Simulation summary

tetragonal Mg6CoNiO8 [#123], neutral Mg-site vacancy (site 3 of 3), vs. pure elements, 32 atoms/cell
functional: PBEsol
remark: doubtful
formation energy E_f: 4.76 eV

TiNb3C2P2 [P3m1], (11-20) surface, 8.1 Å film
functional: PBEsol
electronic DOS in a window of about ±0.2 eV centered on the Fermi energy: 0.558 states/eV per atom

Ba3Ga2 [P4/mbm], neutral H interstitial, 40-atom cell, Ba-rich
functional: HSE06
remark: doubtful: it includes the strain energy of another functional's geometry
formation energy E_f: -0.86 eV

Sn7ZnO8 [Amm2], Al substituting for Sn (site 2 of 5), 1 in 14
functional: r2SCAN+D3(BJ)
calculated widest band gap in the vicinity of the Fermi level: 0.515 eV
calculated HOMO-LUMO energy gap ΔEHL: 0.000 eV